At the HSE06 level, an O dangling bond (backed by one Si) near the interface of SiO2 on Si(110) (5.8 Å into the amorphous SiO2 from interface 1) (remark: one site in one model; this method missed its lab check) shows an isotropic O-17 hyperfine coupling constant of the atom with the largest spin density, charge state 0 of -33.9 MHz. According to r2SCAN, an O atom (bonded to 2 In and 1 Zn; 3.17 Å from the defect) at an O vacancy (charge 0; the missing O was bonded to 1 In, 1 Ga and 1 Zn; nearest metals Zn at 1.6 Å, Ga at 1.9 Å, In at 1.9 Å, Ga at 2.6 Å and Ga at 3.0 Å) in am-InGaZnO$_{4}$ (remark: such values missed their lab check; a learned potential made the glass) has a ¹⁷O QCC (C_Q) of 5.74 MHz and a quadrupolar asymmetry parameter η$_{Q}$ of 0.49. According to optB88-vdW//rev-vdW-DF2, CH$_{2}$C* dissociation into CH$_{2}$* and C* on Ru(10$\bar{1}$1) (remark: not checked against measurements) has a surface reaction energy ΔE, each adsorbate in its own cell of -0.31 eV. At the RPBE + defect scattering theory level, B on the Si site (B$_\text{Si}$) in rhodium silicide (RhSi) in Pnma (remark: not checked against measurements; only the initial slope, as a whole at.% may add far less) shows an isotropic average of the dilute-limit defect resistivity per at.% of 39.2 μΩ cm per at.%. At the DD-PBE0 level, one N atom replacing one O atom in amorphous Ga-Zn oxide (Ga:Zn atomic ratio 2:1) (at an O site originally bonded to Ga at 1.84 Å, Ga at 1.88 Å, Zn at 1.96 Å) (remark: a learned potential made the glass; not checked against measurements, and a related check on crystals missed; a single hole may be bound too weakly; one site in one model) shows an effective electron–electron correlation energy U of -0.11 eV. At the optB88-vdW//r²SCAN+rVV10 level, tetrakis(dimethylamido)hafnium adsorbed on a full inhibitor layer of (dimethylamino)trimethylsilane (bound by SiMe3(NMe2) + H* → SiC3H9* + C2H7N; 2.0 per nm²), less one molecule per cell, on OH- and NH-terminated β-Si$_{3}$N$_{4}$(0001) (6.0 OH/nm², 6.0 NH/nm²) (1.50 nm² cell) (remark: not checked against measurements; the slab has a lower form) shows an adsorption energy of the intact molecule, negative when bound of -1.57 eV. At the transition-state theory on r²SCAN+rVV10 level, tris(acetylacetonato)ruthenium adsorbed on a full inhibitor layer of (dimethylamino)trimethylsilane (bound by SiMe3(NMe2) + H* → SiC3H9* + C2H7N; 0.7 per nm²) on methylated amorphous SiO2 (a model of SiOCH), with 2.8 Si-CH3 and 1.4 OH per nm² (1.45 nm² cell, gas at 10 Pa) (remark: not checked against measurements; crowded by its periodic images; one patch of a glass that a learned potential made; the slab may have a lower form; with estimated vibrations) shows a common logarithm of the fraction of sites occupied by the intact molecule at equilibrium at 250 °C, disregarding reactions of -5.6. At the r2SCAN level, an O atom (bonded to 2 In, 1 Ga and 1 Zn; 3.12 Å from the defect) at interstitial H (charge +1; as a hydroxyl; nearest metals In at 2.6 Å, In at 2.7 Å, Ga at 2.9 Å, In at 3.0 Å and Ga at 3.1 Å) in amorphous oxide with a metal composition of In:Ga:Zn = 3:1:2 (remark: not checked against measurements; a learned potential made the glass; without the cell's charged background, about 0.2 eV higher per unit of positive charge; with the core hole its sign may differ) shows an initial-state ΔBE(O 1s) vs. the O mean in the defect-free film of 0.65 eV and an initial-state chemical shift of the O 1s XPS binding energy from the same atom's defect-free value of 0.03 eV. According to PBEsol ΔSCF on r²SCAN geometries, a H–vacancy defect pair (H$_\text{i}$–V$_\text{O}$) in rutile tin dioxide in P4$_{2}$/mnm (charge +1, atom: Sn with 5 O at 2.03 to 2.06 Å and 1 H at 2.12 Å, 2.1 Å from the defect) (remark: such values missed their lab check, which had only other elements; the H fills the vacancy) has a ΔE$_{B}$(Sn 3d) relative to the perfect crystal of 0.55 eV. At the CCSD(T)//ωB97X-D3(BJ) level, the gas-phase dissociative electron attachment e⁻ + SnH(NMe2) → SnH⁻ + NMe2 (remark: not checked against measurements) shows a thermodynamic energy threshold E$_{thr}$ at 0 K of 1.61 eV. According to a collision-limit estimate on r²SCAN-D4//PBE0-D3(BJ), the gas-phase reaction Ga(SiH3)Cl2 → Ga(SiH3)Cl + Cl (remark: not checked against measurements) has a log10 of the upper limit to the high-pressure-limit rate constant (s⁻¹) at 200 °C of -28.8, a log10 of the upper limit to the high-pressure-limit rate constant (s⁻¹) at 300 °C of -20.9 and a log10 of the upper limit to the high-pressure-limit rate constant (s⁻¹) at 400 °C of -15.3. According to PBEsol, the Σ83 (119)[1-10] symmetric tilt grain boundary in diamond-cubic Ge (remark: not checked against measurements; a lower structure may exist; may depend on the cell's size) has a W$_{sep}$ of 1.64 J/m2. According to harmonic transition-state theory on rev-vdW-DF2, Co(tmeda)Cl$_{2}$* + Al(CH$_{3}$)$_{2}$* → Co(tmeda)Cl* + Al(CH$_{3}$)$_{2}$Cl* on the Al/Co-terminated CoAl(110) surface (tmeda: tetramethylethylenediamine) (remark: this method missed its lab check on barriers; only an estimate, as no saddle converged) has a lg(k$_{f}$/s⁻¹) at 200 °C, site-normalised, unit coverages of 9.5, a lg(k$_{f}$/s⁻¹) at 300 °C, site-normalised, unit coverages of 9.7, a lg(k$_{f}$/s⁻¹) at 400 °C, site-normalised, unit coverages of 9.8 and a 300 °C reverse rate constant per site at unit coverages, log10(k/s⁻¹) of 4.0. According to PBEsol, perovskite SrTiO$_{3}$ with 1 Sr replaced by Mg in a supercell of 8 formula units (stress-free, space group Amm2, pseudocubic axes a ≤ b ≤ c, single domain at 0 K and fixed strain) (remark: the same calculation in r2SCAN+rVV10 missed its lab check; the cell is polar, so this may be a frozen ferroelectric's response; omits the quantum motion that keeps real SrTiO3 non-polar) has a lowest eigenvalue of ε(0) of 36.2, a middle principal value of the diagonalised static permittivity tensor of 62.4 and a largest principal zero-frequency dielectric constant of 194. At the ωB97M-V//ωB97X-D3(BJ) level, gaseous YCl3(OH2) (name: aquatrichloroyttrium) shows a proportion of Cl 3p character in the vertically ionised molecular orbital of 99 % and a r$_{rms}$ of the orbital vacated on vertical ionisation of 2.6 Å. At the r²SCAN-D4//rev-vdW-DF2 level, solid Cu2(C6H8)(hfac)2 (C6H8 has SMILES C=CC#CCC) (molecular crystal, space group Aea2, 4 formula units per primitive cell, an ordered model of a disordered crystal) (remark: the same calculation in rev-vdW-DF2 missed its lab check on differences between like compounds) shows an electronic sublimation energy (no vibrational corrections) of 140.9 kJ mol⁻¹, a ΔH$_{sub}$(298 K) estimated as ΔE$_{static}$ − 2RT of 135.9 kJ mol⁻¹ and a D4 vdW part of the vibrationless sublimation energy of 82.6 kJ mol⁻¹. At the rev-vdW-DF2 level, N,N'-dimethylacetamidinate adsorbates on the Al/Rh-terminated RhAl(110) surface (1.77 nm² cell, Me-amd: N,N'-dimethylacetamidinate) (remark: not checked against measurements) shows an adsorbate formation energy, averaged over all adsorbates at 0.6/nm², with respect to CH$_{4}$(g), NH$_{3}$(g) and H$_{2}$(g) of 3.13 eV, an adsorbate formation energy, averaged over all adsorbates at 1.1/nm², with respect to CH$_{4}$(g), NH$_{3}$(g) and H$_{2}$(g) of 3.15 eV, an adsorbate formation energy, averaged over all adsorbates at 1.7/nm², with respect to CH$_{4}$(g), NH$_{3}$(g) and H$_{2}$(g) of 3.17 eV, an adsorbate formation energy, averaged over all adsorbates at 2.3/nm², with respect to CH$_{4}$(g), NH$_{3}$(g) and H$_{2}$(g) of 3.19 eV, an adsorbate formation energy, averaged over all adsorbates at 2.8/nm², with respect to CH$_{4}$(g), NH$_{3}$(g) and H$_{2}$(g) of 3.23 eV and an adsorbate formation energy, averaged over all adsorbates at 3.4/nm², with respect to CH$_{4}$(g), NH$_{3}$(g) and H$_{2}$(g) of 3.26 eV. According to harmonic transition-state theory on rev-vdW-DF2, the reaction Ir(C2H4)(Cp)* → Ir(Cp)* + C2H4* on Ir(111) (remark: this method missed its lab check on barriers; the barrier may be far too high, as the path may not begin at the reactant's lowest pose) has a log10 of the forward rate constant in s⁻¹ at 200 °C of 3.3, a log10 of the forward rate constant in s⁻¹ at 300 °C of 5.2, a log10 of the forward rate constant in s⁻¹ at 400 °C of 6.5 and a 300 °C reverse rate constant per site at unit coverages, log10(k/s⁻¹) of 1.4. According to ωB97X-D3(BJ), gaseous SiMe4⁺ (doublet, cation of: tetramethylsilane) has a zero-point energy of 3.940 eV. At the PBEsol on r²SCAN+rVV10 geometries level, zirconium substituting for aluminum at the 180-degree domain wall on (11$\bar{2}$0) in wurtzite AlN (the armchair inversion boundary, charge +1, one defect per 107 Å² of wall) (remark: not checked against measurements; uncorrected for its images' field, which can attract the wall) shows a defect binding energy at the domain wall, where positive values favour binding of 0.061 eV and an abs(E$_{domain}$ 1 − E$_{domain}$ 2) of the defect of 0.000 eV. At the r²SCAN-D4//ωB97X-D3(BJ) level, the gas-phase dissociative electron attachment e⁻ + SiH(OH) → Si(OH) + H⁻ (remark: not checked against measurements) shows a thermodynamic energy threshold E$_{thr}$ at 0 K of 2.33 eV. According to HISS, missing O atom near the interface of amorphous HfO$_{2}$ with amorphous InGa$_{3}$Zn$_{2}$O$_{8}$ (5.0 Å into the amorphous InGa3Zn2O8 from interface 2, at a site bonded to 2 Ga + 1 In) (remark: one site in one model; one charge is only metastable; a nearby site is lower; a lower state of another sort isn't counted; includes a wider rearrangement of the stack; not converged with the cell's size; a lower structure may be missing; the same calculation in HSE06 missed its lab check) has a (+2/+1) charge transition level above the a-InGa$_{3}$Zn$_{2}$O$_{8}$ VBM of 5.26 eV. According to RPBE on rescaled rev-vdW-DF2 geometries, Si in place of one W atom 2.2 Å below the W(110) surface (remark: the same calculation in rev-vdW-DF2 missed its lab check on pure metals) has an E$_{f}$(Si_W) with respect to solid Si and W of 0.65 eV and an impurity segregation energy, E(this site) − E(same site type 4.4 Å deep) of 0.14 eV. At the r²SCAN ΔSCF on r²SCAN+rVV10 geometries level, a C atom (bonded to 3 F and C; one of 2 alike) of intact adsorbed hexafluoroacetylacetone (enol) on clean α-Al$_{2}$O$_{3}$(0001) (coverage 0.73 per nm²) (remark: not checked against measurements; at best metastable, as a reacted form is lower; a bond of the surface opens) shows an initial-state part of the C 1s shift (relative to C bonded to 3 F and C in gaseous Hhfac, 1.32, 1.34, 1.35 and 1.54 Å from its heavy neighbours) of 0.43 eV. At the PBEsol + defect scattering theory level, off-center Cl on Al's site in Al3Zr in Pm-3m (remark: not checked against measurements) shows a residual resistivity increase per at.% of defects, dilute limit of 16.0 μΩ cm per at.%. At the RPBE level, the face-centred cubic Rh(001) / O / face-centred cubic Rh(001) stack with O at 6.9 × 10¹⁴ cm⁻² (listed from the bottom up, close-packed rows parallel) (remark: the same calculation in r2SCAN missed its lab check; an idealized interface; the parted faces rebuild; a lower structure may exist) shows a separation energy per unit area at the weakest plane of 2.13 J/m2. At the HSE06 (partly with r²SCAN force constants) + T-matrix and Boltzmann transport level, I on C's site in 4H-SiC in P63mc (4H polytype, hexagonal (h) C site, charge +3, no free-carrier scattering, 1e20 defects/cm³, averaged over directions) (remark: the same calculation in r2SCAN missed its lab check on dopants that give free carriers; the defect's scattering is probably a little low; from a small supercell, whose images affect the defect strongly) shows a lattice thermal conductivity κ$_{L}$ at 200 K of 205 W m-1 K-1, a lattice thermal conductivity κ$_{L}$ at 400 K of 112 W m-1 K-1 and a lattice thermal conductivity κ$_{L}$ at 600 K of 82.1 W m-1 K-1. At the optB88-vdW//rev-vdW-DF2 level, the decomposition of adsorbed NH to adsorbed atomic H and N on silicon-terminated PtSi(011) (b < a < c axis convention) (remark: the same calculation in rev-vdW-DF2 missed its lab check; the surface itself rearranges) shows an E$_{a}$ from the adsorbed reactant of 1.87 eV. According to RPBE, the Σ75 (7-51)[11-2] symmetric tilt grain boundary in fluorite NiSi2 (remark: not checked against measurements; a lower structure may exist; the cut leaves faces that lie above the crystal's plain ones; may depend on the cell's size) has a W$_{sep}$ of 1.34 J/m2. At the ωB97X-D3(BJ) level, gaseous Co(CO)2(NO)(N2) (name: dicarbonyl(dinitrogen)(nitrosyl)cobalt) shows a zero-point energy of 0.849 eV. According to PBE0-D3(BJ) on r²SCAN+rVV10 geometries, the reaction P-O + HF → P-F + H-O of one molecule with one P-O bond in B- and P-doped silica glass with B:P:Si = 3:2:14 (simulated as Si$_{28}$B$_{6}$P$_{4}$O$_{75}$) (mean over 3 typical bonds) (remark: the same calculation in r2SCAN+rVV10 missed its lab check on reaction energies; the glass is a bond-switching model) has a Δ$_{r}$E relative to the infinitely separated molecule and glass, negative if exoergic of 0.03 eV. According to optB88-vdW//r²SCAN+rVV10, the reaction MoO2Cl2 → MoO2Cl* + Cl* at a full inhibitor layer of aniline (bound by aniline → C6H6N* + ½ H2; 2.0 per nm²) on Co(0001) (clean surface) (1.47 nm² cell) (remark: not checked against measurements; a higher saddle may lie on the way; from a constrained structure, not a true saddle; the inhibitors move aside, over an unknown barrier) has an E$_{TS}$ relative to the separated reactants of -2.64 eV.